DFT results

W (110), bare, tetrakis(ethylmethylamido)hafnium adsorbed on a full inhibitor layer of butanethiol (bound by BuSH → C4H9* + S* + ½ H2; 2.7 per nm²), less one molecule per cell,, 1.48 nm² periodic slab, gas held at 10 Pa by transition-state theory on rev-vdW-DF2//r²SCAN+rVV10 (remark: not checked against measurements; with estimated vibrations) → log10(θ) at adsorption-desorption equilibrium for the intact molecule, 250 °C, reactions ignored -7.3
Mg/Hf co-substituted wurtzite Al$_{0.67}$Sc$_{0.33}$N with cation-site fractions of 4.17% Mg and 4.17% Hf, stress-free, Al$_{28}$Sc$_{16}$Hf$_2$Mg$_2$N$_{48}$ SQS supercell, one configuration by HSE (remark: the same calculation in r2SCAN+rVV10 missed its lab check) → thickness coupling coefficient kt² 25.0 %
2H-AlN, Cl substituting for N, charge +1, spin 1/2, about Cs symmetry, nucleus: Al with 4 N at 1.86 to 1.90 Å, 4.91 Å from the atom with the most spin, mean of 2 alike by HSE (remark: the isotropic part lacks core polarization) → smallest-magnitude principal value of the ²⁷Al hyperfine tensor 33.8 MHz, intermediate-magnitude principal value of the ²⁷Al hyperfine tensor 33.9 MHz, largest-magnitude principal value of the ²⁷Al hyperfine tensor 38.5 MHz
In-Ga-Zn oxide (amorphous, 2:1:1 metal atomic ratio), O atom (neighbours Zn at 1.95 Å (which has 4 O), Zn at 2.01 Å (4 O), In at 2.04 Å (4 O), Zn at 2.34 Å (5 O); 3.06 Å from the defect) at an O vacancy (charge 0; the missing O was bonded to 3 In and 1 Zn; nearest metals Zn at 1.7 Å, In at 2.1 Å, In at 2.1 Å, In at 2.6 Å and In at 3.5 Å) by LAK with a full core hole on r²SCAN geometries (remark: such values missed their lab check; a learned potential made the glass) → E$_{onset}$(with defect) − E$_{onset}$(without defect) for the same atom's O K-edge absorption -0.10 eV, O K-edge XANES centroid shift (same atom, with defect minus without) 0.11 eV
gaseous W(OB(OSiH3)2)Cl4 by ωB97X-D3(BJ) → magnitude of the dipole moment 3.14 D
neutral C atom interacting with a neutral Pt atom in vacuum, lowest state found, referenced to the free atoms by scalar-relativistic ωB97M-V (remark: not checked against measurements) → E$_{int}$ at R = 0.5 Å 723.6 eV, E$_{int}$ at R = 0.6 Å 404.4 eV, E$_{int}$ at R = 0.7 Å 226.9 eV
In-Ga-Zn oxide (amorphous, 4:2:3 metal atomic ratio), O atom (bonded to 1 In and 2 Ga; 3.44 Å from the defect) at interstitial H (charge -1; as H on metal; nearest metals In at 1.9 Å, In at 1.9 Å, Zn at 3.5 Å, Zn at 3.5 Å and In at 3.6 Å) by r²SCAN (remark: such values missed their lab check; a learned potential made the glass; usually not the lowest form at this charge; includes a lasting rearrangement of the glass) → ¹⁷O quadrupolar coupling constant C_Q 4.90 MHz, EFG asymmetry parameter η 0.70
substitutional Cl impurity at a lattice site 4.6 Å beneath the (110) surface of Ta, chlorine relaxes away from the ideal site by BEEF-vdW on rescaled rev-vdW-DF2 geometries (remark: the same calculation in rev-vdW-DF2 missed its lab check on pure metals) → Cl-for-Ta substitutional energy with μ(Cl) = E(HCl, gas) − ½E(H$_2$, gas) and μ(Ta) = E(solid Ta) per atom 2.65 eV
dissociation of adsorbed Al(N(CH$_3$)$_2$)2F into adsorbed Al(N(CH$_3$)$_2$)F and N(CH$_3$)$_2$ on Al/Rh-terminated RhAl(110) by r²SCAN+rVV10//rev-vdW-DF2 (remark: this method puts whole depositions too far uphill) → reaction energy for separately adsorbed reactants and products 0.15 eV
gas-phase dissociative ionization e⁻ + GeMeI3 → GeI3⁺ + CH3 + 2 e⁻ by CCSD(T)//ωB97X-D3(BJ) (remark: not checked against measurements) → reaction threshold energy from thermochemistry at 0 K 10.56 eV
clean (10$\bar{1}$0) surface of GaN following HF adsorption to a coverage of 1.0 molecules/nm², 0.99 nm² supercell by rev-vdW-DF2//r²SCAN+rVV10 → change in the vacuum level from the unmodified surface, with potentials aligned deep in the slab 0.43 eV
Si–H bond oxidation in SiH$_3$-H by aqueous peracetic acid (PAA), single-step oxidation in 1 M etchant, 3 extra water molecules treated explicitly by LC-ωPBE-D3(BJ)/SMD//B3LYP-D4 (remark: this method missed its lab check) → Gibbs free energy of association of the separated reactants into the reactant complex at 25 °C 22.0 kJ mol⁻¹, Gibbs energy of the transition state relative to the separated reactants (Si-O forms, H-O forms, Si-H breaks, O-O breaks and H transfer, 25 °C) 151.7 kJ/mol, ΔG$_{PC}$ relative to isolated reactants (T = 25 °C) -400.3 kJ mol⁻¹